First-principles data

Ta substituted at the W position in non-crystalline WSi$_{2}$ (averaged over sites) was studied in PBEsol on r2SCAN geometries (remark: not checked against measurements; a learned potential made the glass; sites were chosen for an easy hop of the host's atom), where its E$_{b}$(solute–V_W), neighbouring pair, positive for attraction equals -0.10 eV, its hopping barrier to a neighbouring vacant W site equals 1.82 eV and its activation energy offset from tungsten self-diffusion by vacancy hopping (migration energy difference minus vacancy binding energy) equals -0.42 eV.
Cu substituted at the W position in non-crystalline W$_{50}$Si$_{20}$N$_{30}$ (averaged over sites) was studied in DFT-r2SCAN (remark: not checked against measurements; a learned potential made the glass; the glass settled further at some sites; some hops differ from the host atom's; sites were chosen for an easy hop of the host's atom), where its E$_{b}$(solute–V_W), neighbouring pair, positive for attraction equals 0.46 eV and its activation energy offset from tungsten self-diffusion by vacancy hopping (migration energy difference minus vacancy binding energy) equals -1.53 eV.